First-principles data

Calculations on Ca4As2HBr in R-3m, no. 166 with PBEsol+D3 yield an average volume per atom of 23.7 Å3/atom.

Calculations on CsIrF6 in R-3m with DFT-r2SCAN yield an average volume per atom of 18.3 Å3/atom.

With DFT-r2SCAN, we obtain for Zr4PSe5 in C2/m, no. 12 (+2.4% biaxial strain parallel to (001)) an average volume per atom of 24.0 Å3/atom.

With DFT-r2SCAN, we obtain for Sn3GeSi2 in C222_1, no. 20 an average volume per atom of 27.7 Å3/atom.